LAK gives ordered Sn0.5Si0.5O2 (#119) an E_f of -2.21 eV per atom. BEEF-vdW predicts that Rh5Pb (#65) (remark: doubtful: it includes the strain energy of another functional's geometry) has an E_f of 0.08 eV per atom. r²SCAN+rVV10 predicts that TaMoCoRh (#47) has an E_f of -0.13 eV per atom. r2SCAN meta-GGA predicts that Cu2AgIn (#59) (remark: doubtful: it includes the strain energy of another functional's geometry) has an E_f of 0.03 eV per atom. BLYP gives HfTiNb4 (C2/m) (2 + 2 superlattice) (remark: doubtful: it includes the strain energy of another functional's geometry) an E_f of 0.05 eV per atom. revTPSS predicts that ZrTiIr6 (Fm-3m) (1 + 1 superlattice) (remark: doubtful: it includes the strain energy of another functional's geometry) has an E_f of -0.71 eV per atom. DFT (PBEsol) gives Fe3Co2Ir2Cu (P4mm) (1 + 1 superlattice) an E_f of 0.05 eV per atom. DFT (PBEsol) gives Cd4S2SeTe (#82) an E_f of -0.53 eV per atom.